CaFe2O4-type magnesium aluminium oxide
functional: the RPA on formation and cohesion (on r2SCAN's orbitals)
cohesive energy by the RPA: 5.78 eV per atom
formation energy by the RPA: -3.27 eV per atom
observed: MgAl2O4 (Fd-3m): cohesive energy = 6.101 eV per atom, formation enthalpy = -2306.2 kJ/mol (298 K)

ordered GaAs0.75P0.25 (No. 215)
functional: the RPA on formation and cohesion (on r2SCAN's orbitals)
cohesive energy by the RPA: 3.29 eV per atom

Ba2SnTe3 (No. 164)
functional: the RPA on formation and cohesion (on r2SCAN's orbitals)
cohesive energy by the RPA: 3.69 eV per atom

Ir2MnSn (No. 139)
functional: the RPA on formation and cohesion (on r2SCAN's orbitals)
cohesive energy by the RPA: 5.43 eV per atom